Simulation summary

r²SCAN+rVV10 predicts that rhombohedral K$_{2}$Te$_{7}$ (R$\bar{3}$c, no. 167) has a calculated band gap of 0.52 eV.
r²SCAN+rVV10 predicts that monoclinic ClMoNbO$_{5}$ (Pm, no. 6) has an exfoliation energy of 12.8 meV/Å² and a depth of a free layer's lowest empty level below the vacuum's of 6.34 eV.
DFT-r2SCAN predicts that tetragonal AsKMn$_{4}$S$_{3}$ (I4mm, no. 107) has a largest atomic moment of 3.95 μB, a magnetisation of 0.00 T and a lead of parallel spins over the best other order of -384 meV per magnetic atom.
r²SCAN+rVV10 predicts that monoclinic GaO$_{4}$Ta (C2/m, no. 12) has a volume of 12.3 Å³/atom.